Ru(0001), with a quarter layer of O in hcp hollows (2×2), surface O atom (bonded to 3 Ru, and to Mo of the adsorbate; 0.2 Å above the adsorbate-free surface's top heavy atom) beside reacted Mo(C6H6)2 (split into C6H6Mo (on O and Ru) and C6H6 (with no bond to the surface)), coverage 0.99 per nm² by r²SCAN+rVV10 (remark: other products may be lower) → shortest bond length O-Ru 2.06 Å, longest bond length O-Ru 2.15 Å, bond length O-Mo (to the adsorbate) 2.08 Å